LDA predicts that C15b Ni<sub>5</sub>Zr (+1.2% biaxial strain parallel to (111)) (remark: doubtful) has a magnetization M of 0.11 μB/atom.
PBE predicts that ScNbO<sub>4</sub> (scandium niobate) (P-4m2, No. 115) (under 2 GPa pressure) has an average volume per atom of 10.7 Å^3/atom.